Computed values

Within WC, the AlAs$_{3}$In$_{2}$ (1 1 0) surface (No. 20) (film thickness 5.6 Å) (remark: doubtful: it includes the strain energy of another functional's geometry) is found to have a surface energy γ of 0.7 J m-2. the O$_{4}$PbZr (1 1 0) surface (No. 88) (film thickness 5.5 Å) was studied in SOGGA (remark: doubtful: it includes the strain energy of another functional's geometry), where its surface energy γ equals 1.3 J m-2. Within PET-OMAD-S (machine-learned potential), the AgCu$_{4}$ (0 0 1) surface (No. 129) (film thickness 17.1 Å) is found to have a surface energy γ of 1.1 J m-2. The (100) surface of RuRh3 (I4/mmm) (9.4 Å film) was studied in r2SCAN, where its surface energy γ equals 2.8 J m-2. Within r2SCAN+D3(BJ)-ATM, the GaNb (0 0 1) surface (No. 141) (film thickness 9.8 Å) is found to have a surface energy γ of 2.4 J m-2. Within LDA, the AlBaCu$_{2}$ (10$\bar{1}$0) surface (No. 166) (film thickness 3.7 Å) (remark: doubtful: it includes the strain energy of another functional's geometry) is found to have a surface energy γ of 1.3 J m-2. Within MACE-MPA-0 (machine-learned potential), the ordered In$_{0.6}$Ga$_{0.4}$P$_{0.8}$Sb$_{0.2}$ (0 1 0) surface (No. 8) (film thickness 8.2 Å) is found to have a surface energy γ of 0.5 J m-2. Within LDA, the AgAl$_{2}$SiSr (1 0 0) surface (No. 44) (film thickness 8.4 Å) (remark: doubtful: it includes the strain energy of another functional's geometry) is found to have a surface energy γ of 1.2 J m-2. the ordered In$_{0.6}$Al$_{0.4}$P$_{0.2}$Sb$_{0.8}$ (11$\bar{2}$0) surface (No. 160) (film thickness 4.4 Å) was studied in PET-MAD-S 1.6 (machine-learned potential), where its surface energy γ equals 0.5 J m-2. Within PET-OMat-S (machine-learned potential), the HfN$_{4}$NbZr$_{2}$ (1 1 0) surface (No. 123) (film thickness 6.7 Å) is found to have a surface energy γ of 1.1 J m-2. Within MACE-MPA-0 (machine-learned potential), the (110) surface of WMnFeAl (F-43m) (4.1 Å film) is found to have a surface energy γ of 2.3 J m-2. the Al$_{2}$BaPt (0 0 1) surface (No. 63) (film thickness 14.6 Å) was studied in HSE06 (remark: doubtful: it includes the strain energy of another functional's geometry), where its surface energy γ equals 1.0 J m-2. the NiPt$_{2}$Zn (1 0 0) surface (No. 139) (film thickness 7.8 Å) was studied in MACE-MPA-0 (machine-learned potential), where its surface energy γ equals 1.7 J m-2. the Be$_{2}$Hf (11$\bar{2}$0) surface (No. 191) (film thickness 7.5 Å) was studied in PBEsol, where its surface energy γ equals 2.8 J m-2. Within r2SCAN, the Pd$_{2}$SnTi$_{2}$ (10$\bar{1}$1) surface (No. 166) (film thickness 11.1 Å) is found to have a surface energy γ of 1.7 J m-2. Within HSE12s, the (1 1 0) surface plane of manganese aluminum (MnAl) (No. 221) (film thickness 10.3 Å) (remark: doubtful: it includes the strain energy of another functional's geometry) is found to have a surface energy γ of 0.8 J m-2. Within WC, the PdTa (1 1 0) surface (No. 123) (film thickness 11.8 Å) (remark: doubtful: it includes the strain energy of another functional's geometry) is found to have a surface energy γ of 2.6 J m-2. the YZn$_{2}$Zr (1 1 0) surface (No. 123) (film thickness 4.8 Å) was studied in HSE06 (remark: doubtful: it includes the strain energy of another functional's geometry), where its surface energy γ equals 1.5 J m-2. the NbNiRh (1 0 0) surface (No. 38) (film thickness 13.5 Å) was studied in r2SCAN, where its surface energy γ equals 2.5 J m-2. Within HSE06, the (010) surface of InGa4As5 (Cm) (4.1 Å film) is found to have a surface energy γ of 0.5 J m-2. Within PET-OMat-S (machine-learned potential), the Lu$_{2}$Pt (0 1 0) surface (No. 62) (film thickness 9.2 Å) is found to have a surface energy γ of 0.9 J m-2. Within HSE06, the CaZn$_{5}$Zr$_{4}$ (1 0 1) surface (No. 123) (film thickness 9.9 Å) (remark: doubtful: it includes the strain energy of another functional's geometry) is found to have a surface energy γ of 1.7 J m-2. Within MACE-MPA-0 (machine-learned potential), the Co$_{4}$TaTi$_{5}$ (1 1 0) surface (No. 123) (film thickness 4.2 Å) is found to have a surface energy γ of 1.8 J m-2. the C$_{6}$NbZr$_{5}$ (0 1 0) surface (No. 12) (film thickness 14.7 Å) was studied in HSE06 (remark: doubtful: it includes the strain energy of another functional's geometry), where its surface energy γ equals 3.4 J m-2.